Computed values

Compound, Space group, System, Functional, Remark, Result
ZrCs2Br5I, I4mm, -, GGA-PBEsol, -, theoretical smallest direct gap 2.240 eV
CsCl-type AlPd, -, -1.2% biaxial strain in the (001) plane, HSE, "doubtful: the k-mesh, or the interpolation on it, may be too coarse; without LO-TO splitting", highest zone-center phonon 234 cm⁻¹